First-principles data

r²SCAN run on Fe2Si (P-3m1), neutral Si vacancy, Si-rich (remark: ends as Fe on Si's site beside a vacancy of Fe) finished: formation energy before relaxation = 3.25 eV, total moment difference (final − initial) = 3.7 μB